Simulation summary

We ran hybrid DFT (HSE06) on a neutral As-on-Cu antisite (9-fold site) in CaCu8As4 [I4/m] (26-atom cell, from the pure elements) (remark: doubtful: it includes the strain energy of another functional's geometry) and found that its formation energy is 1.50 eV.
When neutral H in an interstitial position (H_i) in Pt2Ru [I4/mmm] (Ru-rich environment, 27 atoms per supercell) is calculated with DFT (PBEsol), the formation energy is 0.64 eV.
We ran r²SCAN+SOC on neutral antisite Al on the Hf sublattice (AlHf) in AlHfC2 [P4/mmm] (32-atom host supercell, chemical potentials taken from the elemental phases) and found that its formation energy is 2.76 eV.
When a neutral Se vacancy (VSe) (next to 2 Cd and 2 Mg) in Cd2MgSeTe2 [Cm] (36-atom host supercell, chemical potentials taken from the elemental phases) is calculated with DFT (r2SCAN), the formation energy is 3.65 eV.
We ran DFT (r2SCAN) on a neutral Pt vacancy (VPt) (site 3 of 4) in In2Pt9Mo [P4/mmm] (24-atom host supercell, chemical potentials taken from the elemental phases) and found that its formation energy is 1.10 eV.
When a neutral Hg vacancy (VHg) (site 1 of 4) in Hg2CdTe3 [P3m1] (36-atom host supercell, chemical potentials taken from the elemental phases) is calculated with DFT (r2SCAN) (remark: doubtful), the formation energy is 1.67 eV.
When a neutral Se vacancy in Pt2S2SeTe [P2/m] (24-atom cell, from the pure elements) is calculated with hybrid DFT (HSE06) (remark: doubtful: it includes the strain energy of another functional's geometry), the formation energy is 1.94 eV.
When a neutral Pd vacancy (VPd) (11-fold site) in Pd5YSi [P4/mmm] (28-atom host supercell, chemical potentials taken from the elemental phases) is calculated with DFT (LDA) (remark: doubtful: it includes the strain energy of another functional's geometry), the formation energy is 2.18 eV.
When a neutral Ti vacancy (VTi) (site 2 of 2) in Mo2Ti2SSe7 [P3m1] (36-atom host supercell, chemical potentials taken from the elemental phases) is calculated with rev-vdW-DF2 (remark: doubtful: the cells may differ in a second way, such as a distortion that only some of them made, so their differences needn't come from the stated change), the formation energy is 4.32 eV.
When neutral antisite In on the Al sublattice (InAl) in ordered In0.75Al0.25As [P3m1] (32-atom host supercell, chemical potentials taken from the elemental phases) is calculated with DFT (r2SCAN), the formation energy is 0.29 eV.
When a neutral In self-interstitial (In_i) in InNaFr2Br6 [Fm-3m] (30-atom host supercell, chemical potentials taken from the elemental phases) is calculated with hybrid DFT (HSE06) (remark: doubtful: it includes the strain energy of another functional's geometry), the formation energy is 2.49 eV.
When neutral Cu in an interstitial position (Cu_i) in Sn3TiS4Se4 [C2] (24-atom host supercell, chemical potentials taken from the elemental phases) is calculated with DFT (r2SCAN), the formation energy is -0.63 eV.